First-principles data

DFT (PBEsol) gives Co<sub>4</sub>ScSi [P-6m2] (+1.2% biaxial strain in the (0001) plane) a net magnetization of 0.67 μ_B/atom. DFT (PBEsol) gives bcc titanium (remark: doubtful: the cell is unstable against strain in DFT) an elastic constant C<sub>11</sub> of 102.2 GPa, an elastic constant C<sub>12</sub> of 121.9 GPa and an elastic constant C<sub>44</sub> of 39.60 GPa. PBE+U gives Co2Zn3O5 [P-1] a net magnetization of 0.00 μ_B/atom. DFT (LDA) gives a 2D sheet of MoS<sub>3</sub>SeW (-0.8% uniaxial strain in its plane, at right angles to a shortest lattice vector) (remark: doubtful) a hole effective mass (harmonic mean over directions) of 0.507 m0.